First-principles data

At the r²SCAN level, a Zn atom (neighbours O at 1.90, 1.93 and 2.13 Å; nearest metal Ga at 2.75 Å; 1.7 Å from the defect) at an O vacancy (charge +1; the missing O was bonded to 1 In and 2 Zn; nearest metals Zn at 1.7 Å, In at 2.2 Å, Zn at 2.3 Å, Zn at 3.7 Å and In at 4.0 Å) in InGaZnO<sub>4</sub> in a low-density amorphous state at 5.24 g/cm³ (remark: a learned potential made the glass; this form is never the stable one in HSE06) shows an integrated s spin density within the atom's PAW sphere of 0.034 electrons, a p-electron spin moment of the atom within its PAW sphere of 0.040 electrons and an atomic d spin population ρ<sub>d</sub> within the PAW radius of 0.007 electrons. According to r²SCAN+rVV10, the reaction O-H* + Hf(MeCp)2Me2 → O-Hf(MeCp)2Me* + CH4 (Hf(MeCp)2Me2 = dimethylbis(methylcyclopentadienyl)hafnium) on non-crystalline Al<sub>2</sub>O<sub>3</sub> with 7.2 surface OH groups per square nanometer (surface cell area 2.22 nm²) (remark: this method missed its lab check on barriers; includes a surface proton's move; one patch of a glass that a learned potential made; the slab has a lower form) has an activation barrier from the adsorbed state of 0.28 eV. At the harmonic transition-state theory on RPBE//rev-vdW-DF2 level, the Langmuir–Hinshelwood reaction between MoO<sub>2</sub>(NH)Br* and H* giving MoO<sub>2</sub>(NH)* and HBr* on Mo/N-terminated beta-Mo<sub>2</sub>N(001) (remark: only an estimate, as no saddle converged) shows a log10(k<sub>rev</sub>/s⁻¹) at 300 °C, per site at unit coverages of 6.2. According to GGA-PBEsol, Y-doped polar orthorhombic HfO<sub>2</sub> (Pca2₁) with Y on 6.25% of cation sites and charge-compensating vacancies on 1.56% of O sites (coherently strained (111) film, +2% biaxial, disorder represented by one Hf<sub>30</sub>Y<sub>2</sub>O<sub>63</sub> quasirandom cell, single ferroelectric domain, 1-axis long, 3-axis parallel to the fluorite-referenced polarization) (remark: not checked against measurements) has a piezoelectric modulus d<sub>33</sub>,f of a laterally clamped film along the surface normal of 0.28 pm/V. According to r²SCAN + harmonic transition-state theory on rescaled RPBE geometries and vibrations, migration of the B interstitial in hexagonal Co in P6<sub>3</sub>/mmc (ferromagnetic, in the slowest direction, along [001]) (remark: the same calculation in RPBE missed its lab check on diffusivities; this functional tends to overestimate metals' moments) has a base-10 logarithm of the diffusivity D (m²/s) at 100 °C of -25.4, a base-10 logarithm of the diffusivity D (m²/s) at 400 °C of -16.9, a base-10 logarithm of the diffusivity D (m²/s) at 800 °C of -12.9, an Arrhenius activation energy E<sub>a</sub> of diffusion at 400 °C of 1.43 eV and a base-10 logarithm of the Arrhenius prefactor for diffusion in m²/s at 400 °C of -6.2. At the transition-state theory on rev-vdW-DF2//r²SCAN+rVV10 level, the reaction SiMe3(NHSiMe3) → Si2C5H16N* + CH3* (SiMe3(NHSiMe3) = hexamethyldisilazane) on clean tungsten (110) surface (A = 1.13 nm², P = 10 Pa) (remark: this method missed its lab check on sticking probabilities; the product can fall back, so it assumes a further step that takes 1 s; with estimated vibrations) shows a log10(r<sub>net</sub> / s⁻¹) per site at 150 °C, competing reactions neglected of 0.0, a log10(r<sub>net</sub> / s⁻¹) per site at 250 °C, competing reactions neglected of -0.6, a log10(r<sub>net</sub> / s⁻¹) per site at 350 °C, competing reactions neglected of -1.3 and a log10(r<sub>net</sub> / s⁻¹) per site at 450 °C, competing reactions neglected of -2.9. At the scalar-relativistic CCSD(T) level, the argon–cesium neutral-atom pair in isolation (zero of energy at infinitely separated atoms, lowest electronic state obtained) (remark: not checked against measurements) shows a V(r = 0.4 Å) of 3165.6 eV, a V(r = 0.45 Å) of 2312.4 eV, a V(r = 0.5 Å) of 1739.9 eV, a V(r = 0.6 Å) of 1012.5 eV, a V(r = 0.7 Å) of 617.3 eV and a V(r = 0.8 Å) of 404.7 eV. At the LDA on r²SCAN geometries level, the (0001) extrinsic stacking fault in hexagonal Be in P6<sub>3</sub>/mmc (remark: not checked against measurements) shows a fault energy per unit area of 780 mJ/m². At the ωB97M-V without VV10//ωB97X-D3(BJ) level, gaseous RhClBr2 (name: dibromochlororhodium) (remark: not checked against measurements; a ground state's spin is unsure) shows an isotropic static electronic polarizability of 14.8 Å^3. According to r²SCAN+rVV10//rev-vdW-DF2, the reaction 2 Al(CH3CH(CH2)CH3)3(g) + Ir(C2H4)2Cp(g) → IrAl(s) + AlCp(g) + 6 CH3C(CH2)CH3(g) + 2 C2H4(g) + 3 H2(g) (remark: this method missed its lab check, putting depositions too far uphill) has a ΔE<sub>el</sub> for the reaction of 3.67 eV, a ΔG<sub>rxn</sub> (200 °C, each gas at 1 bar) of -3.70 eV, a ΔG<sub>rxn</sub> (300 °C, each gas at 1 bar) of -5.02 eV and a ΔG<sub>rxn</sub> (400 °C, each gas at 1 bar) of -6.35 eV. At the PBE0-D3(BJ)/SMD//B3LYP-D4 level, the aqueous cleavage of the B-O bond of B(OH)2-OSi(OH)3 (a cluster model of borosilicate glass) by HF with acetic acid (3 further explicit waters, etchant at 1 mol/L, its parts already together, associative path) (remark: this method missed its lab check) shows a relative Gibbs energy of TS4 (B-O bond breaking, 25 °C, separated reactants set to zero) of 34.8 kJ/mol and a Gibbs energy ΔG of the post-reactive complex relative to the reactants at infinite separation (25 °C) of 15.8 kJ/mol. At the rev-vdW-DF2 level, the band of the N-C stretch of CH3 bonded to N (mixed with the C-C stretch of CH3 bonded to C; the 3rd highest in wavenumber of 3 such; 2 modes per cell) at the reacting site after the step O-H* + Hf(NEtMe)4 → O-Hf(NEtMe)3* + HNEtMe on amorphous SiO2 with 4.1 OH per nm² (1.5 nm² cell) (remark: not checked against measurements; one small patch, and a learned potential made the glass; the product may have lower forms) shows an infrared intensity I<sub>⊥</sub> (per cell, field perpendicular to the surface plane) of 68 km/mol. According to HSE, HfO<sub>2</sub> in the tetragonal P42/nmc structure with Al replacing 18.8% of the cations, charge-balanced by vacancies on 4.69% of the O sites (stress-free, Hf<sub>26</sub>Al<sub>6</sub>O<sub>61</sub> SQS supercell, one configuration) (remark: not checked against measurements; the tetragonal cell is distorted, and is tetragonal only on average) has a calculated band-gap energy (counting any defect levels) of 5.65 eV. According to DFT-LDA, Al-doped polar orthorhombic Hf<sub>0.5</sub>Zr<sub>0.5</sub>O<sub>2</sub> (Pca2₁) with Al on 6.25% of cation sites and charge-compensating vacancies on 1.56% of O sites ((001)-oriented film at -3% biaxial strain, single Hf<sub>15</sub>Zr<sub>15</sub>Al<sub>2</sub>O<sub>63</sub> special quasirandom structure) (remark: not checked against measurements) has a mean static dielectric constant at fixed strain of 22.9, an ε<sub>zz</sub>^S (static, z along the film normal) of 27.3, an average ion-clamped dielectric constant ε<sub>∞</sub> of 5.25, an ε<sub>11</sub>^S (static, a = long axis) of 18.7, a static dielectric constant along b at fixed strain of 22.5 and a clamped static relative permittivity along the polar axis c of 27.3. According to r²SCAN, cleavage on the (101) plane of Pt2Si in I4/mmm (cut between atomic planes 1.64 Å apart, with Pt outermost on both sides) has a bonds cut per unit area of the cleavage plane of 35.5 per nm² and an elastic stiffness C′_33 (x′_3 along the plane normal) of 305 GPa. According to r²SCAN, TaN in Fm-3m (in shear on (001) along [110], other stresses relaxed) (remark: in r2SCAN the structure is unstable, or nearly so, even before it's strained) has a Cauchy shear stress at 16.6% shear strain of 7.70 GPa, a Cauchy shear stress at 17.5% shear strain of 7.81 GPa, a Cauchy shear stress at 21% shear strain of 9.59 GPa, a Cauchy shear stress at 24.5% shear strain of 12.6 GPa, a Cauchy shear stress at 28% shear strain of 16.1 GPa and a Cauchy shear stress at 31.5% shear strain of 19.5 GPa. According to ωB97M-V//ωB97X-D3(BJ), the gas-phase ion-pair formation e⁻ + B(tBu)Cl2 → BCl2⁻ + tBu⁺ + e⁻ (remark: not checked against measurements) has a thermochemical threshold E<sub>th</sub>(0 K) of 9.38 eV. According to ωB97M-V//ωB97X-D3(BJ), the gas-phase dissociative ionization e⁻ + SeMe(CF3) → Se(CF3)⁺ + CH3 + 2 e⁻ (remark: not checked against measurements) has a thermochemical threshold E<sub>th</sub>(0 K) of 12.76 eV. According to HSE06 (partly with r²SCAN force constants) + T-matrix and Boltzmann transport, Ti on Sn's site in rutile SnO2 in P42/mnm (neutral, 1e20 defects/cm³, 300 K, relaxation-time approximation) (remark: the same calculation in r2SCAN missed its lab check) has a frequency below which phonons carry 50% of the heat of 2.9 THz and a phonon mean free path Λ corresponding to a normalized cumulative thermal conductivity of 50% of 82 nm. At the ωB97M-V//ωB97X-D3(BJ) level, the gas-phase dissociative electron attachment e⁻ + Ru(C6H6)(chd) → Ru(C6H6)⁻ + chd (chd: 1,3-cyclohexadiene) (remark: not checked against measurements) shows a thermochemical threshold E<sub>th</sub>(0 K) of 3.12 eV. At the optB86b-vdW on r²SCAN geometries level, Mg incorporated on the Si sublattice in hexagonal TaSi<sub>2</sub> in P6<sub>2</sub>22 (element-rich limits at μ<sub>i</sub> = μ<sub>i</sub>(pure element) or where a vacancy formation energy reaches zero, other compounds neglected) (remark: not checked against measurements) shows a heat of solution of bulk magnesium at the Ta-rich limit of 0.51 eV and a heat of solution of bulk magnesium at the Si-rich limit of 1.19 eV. According to ωB97M-V/C-PCM//B3LYP-D4, the aqueous cleavage of the Si-Si bond of SiH3-SiH3 (a cluster model of silicon) by water (helped by NH3) (plus 3 explicit H2O, etchant conc. 1 M, proceeding associatively) (remark: this method missed its lab check; the change with temperature is unreliable) has a common logarithm of the transition-state theory (TST) rate per bond per second in 1 molar etchant at 80 °C of -0.9. According to r²SCAN+rVV10, a free-standing (101) slab of polar orthorhombic (Pca21) Hf<sub>0.5</sub>Zr<sub>0.5</sub>O<sub>2</sub> with 8 cation layers (polar axis c, Hf and Zr in alternate planes, at -3% biaxial strain, bare, faces named by its polarization as cut) (remark: not checked against measurements; the film left that phase as it relaxed, and what it became depends on the search) has an average Bader charge per cation in cation layer 7 from the P+ surface of 2.64 e and an average Bader charge per cation in cation layer 8 from the P+ surface of 2.59 e. According to r²SCAN+rVV10 on rescaled rev-vdW-DF2 geometries, B substituting for one Si atom in the top layer of the Ni/Si-terminated NiSi(010) surface (indices refer to a cell with b < a < c) (remark: the same calculation in rev-vdW-DF2 missed its lab check on pure metals; run without spin, though it may be magnetic) has a ΔE for host + BH<sub>3</sub>(g) → host with B in place of one Si + 3/2 H<sub>2</sub>(g) + Si(s) of -0.13 eV and an E<sub>segr</sub> from a like site at 5.0 Å depth to this site (negative if exothermic) of -0.33 eV. At the RPBE level, Al at the Σ5 (310)[001] symmetric tilt boundary in body-centred cubic Mo (1.27 at/nm² of solute) (remark: the same calculation in r2SCAN missed its lab check) shows a min. E<sub>seg</sub>, E(most stable segregation site) − E(most stable site in bulk Mo) of -0.12 eV. According to scalar-relativistic r²SCAN, the strontium–tellurium neutral-atom pair in isolation (for the lowest-energy unrestricted determinant found) (remark: spin-contaminated, so the true ground state's may differ) has a number of excess majority-spin electrons at a distance of 0.45 Å of 0.00. According to PBE0-D3(BJ), the gas-phase reaction CoCp(CO)(NMe3) → CoCp(NMe3) + CO (remark: this method missed its lab check; a ground state's spin is unsure) has a bond-breaking enthalpy at 298 K of 129.7 kJ/mol and a reaction entropy change at 298 K, 1 bar of 149 J/(mol K). At the RPBE//rev-vdW-DF2 level, the bond scission of adsorbed CH<sub>2</sub>CH<sub>2</sub>OH that gives CH<sub>2</sub>CHOH* and H* on iridium (111) shows a forward activation barrier from the adsorbed reactant of 0.55 eV. According to ωB97M-V//ωB97X-D3(BJ), the gas-phase dissociative electron attachment e⁻ + Rh(EtCp)(C2H4) → Rh(C2H4) + EtCp⁻ (remark: not checked against measurements) has a thermochemical threshold E<sub>th</sub>(0 K) of 1.49 eV. According to r²SCAN-D4//ωB97X-D3(BJ), the gas-phase dissociative electron attachment e⁻ + RuCp(allyl)(CO) → RuCp(CO)⁻ + allyl (remark: not checked against measurements) has a thermochemical threshold E<sub>th</sub>(0 K) of 2.11 eV. According to rev-vdW-DF2, a 6-atom Ru cluster on monolayer MoSe2 (lowest form found, unreacted with the surface) (remark: the same calculation in r2SCAN+rVV10 missed its lab check; rests on an intact structure that is metastable against reacting with the surface; its magnetic state differs between methods) has a splitting energy into 4-atom + 2-atom adsorbed clusters of 3.59 eV. According to r²SCAN, S_Al at the Σ5 (310)[001] STGB of CsCl-type RuAl (Al-site substitution at the loosest site, GB area per solute 0.84 nm²) (remark: not checked against measurements) has a solute segregation energy, referenced to a substitutional site in bulk RuAl (negative values favour segregation) of -0.81 eV.